| compound | symmetry | case | functional | result |
|---|---|---|---|---|
| Y2Te3 | Fddd | temperature: 300 | r²SCAN+rVV10 | maximum directional lattice thermal conductivity at 300 K from the Boltzmann transport equation with r2SCAN 3.11 W/mK; r2SCAN-BTE orientationally averaged lattice thermal conductivity at 300 K in the isotopically pure limit 2.92 W/mK; 4-phonon to total scattering rate ratio for heat-carrying modes (phonon BTE, r2SCAN, 300 K) 5.4 %; mean free path above which phonons carry half of the heat at 300 K (Boltzmann transport, r²SCAN) 73.5 nm; phononic thermal conductivity κ$_{ph}$ parallel to the crystallographic a axis at 300 K from the BTE at the r2SCAN level 2.81 W/mK; lattice thermal conductivity along the b axis at 300 K (BTE, r2SCAN) 3.11 W/mK |
| ScTi4N6 | Cmcm | - | r2SCAN | calculated band-gap energy 0.00 eV |